Calculated properties

Compound & Space group & Theory & Computed band gap [eV] \\
\hline
diindium sulfide & R-3m, No. 166 & HSE06 & 0.00 \\